## MnFeAs(110) (F-43m, No. 216), slab thickness = 7.7 Å
r²SCAN results
remark: doubtful
net magnetic moment μ: 1.42 μ_B/atom

## RuCo<sub>2</sub>Ni<sub>2</sub>Al<sub>5</sub>(11-20) (Cm, No. 8), slab thickness = 8.1 Å
GGA-PBEsol results
net magnetic moment μ: 0.00 μ_B/atom

## L21 CrCo<sub>2</sub>Ge(110), slab thickness = 4.0 Å
GGA-PBEsol results
net magnetic moment μ: 0.55 μ_B/atom

## MnFe<sub>7</sub>(100) (I4/mmm, No. 139), slab thickness = 5.9 Å
vdW-DF2 results
net magnetic moment μ: 2.30 μ_B/atom

## BaMnFeP<sub>2</sub>, (100) film, around 8 angstroms thick, outermost manganese swapped out for vanadium
r²SCAN results
net magnetic moment μ: 0.81 μ_B/atom

## ScFeAl<sub>2</sub> (P4/mmm, No. 123)
rMS-RPBEl results
net magnetic moment μ: 0.69 μ_B/atom

## D019 Ni<sub>3</sub>In(0001), slab thickness = 6.2 Å
GGA-PBEsol results
net magnetic moment μ: 0.21 μ_B/atom

## CoNi<sub>2</sub>Zn(100) (I4/mmm, No. 139), slab thickness = 3.5 Å
GGA-PBEsol results
net magnetic moment μ: 0.65 μ_B/atom

## SrCrF<sub>6</sub>(11-20) (R-3m, No. 166), slab thickness = 7.1 Å
MS0 results
net magnetic moment μ: 0.25 μ_B/atom

## ZrMnP(010) (Pnma, No. 62), slab thickness = 5.4 Å
GGA-PBEsol results
net magnetic moment μ: 0.71 μ_B/atom

## Co<sub>2</sub>Pt(100) (C2/m, No. 12), slab thickness = 11.6 Å
HSEsol results
net magnetic moment μ: 1.56 μ_B/atom

## Rh<sub>4</sub>NiSi<sub>2</sub>(0001) (R-3m, No. 166), slab thickness = 13.1 Å
r²SCAN results
net magnetic moment μ: 0.21 μ_B/atom